Formula	Case	Method	Remark	Result
adsorbed Ti atom on γ-TiAl(110) with Al termination	-	optB88-vdW//rev-vdW-DF2	the same calculation in rev-vdW-DF2 missed its lab check	E_form relative to bulk Ti 0.57 eV
adsorbed Mo(NH)Cl2 on β-phase Mo2N(001) with a mixed Mo–N termination	-	RPBE//rev-vdW-DF2	the same calculation in rev-vdW-DF2 missed its lab check	formation energy taking Mo(s), HCl(g), NH3(g) and H2(g) as the reference states -1.96 eV
interstitial C near the interface of SiO2 on 4H-SiC(1-100)	0.2 Å into the 4H-SiC from interface 1, bonded to 1 C + 1 O at charge +2, bonded to 1 C + 1 O + 1 Si at charge -4, Fermi level at the VBM of 4H-SiC, against graphite	HSE	one site in one model; includes a wider rearrangement of the stack; probably a metastable form; its depth differs with its charge; not checked against measurements	ΔE_f, charge state +1 1.14 eV
BH2 adsorbed on the Ir(211) surface	-	rev-vdW-DF2	this method missed its lab check; some starts fell apart, so it may be short-lived	formation energy relative to BH3(g) and H2(g) -2.45 eV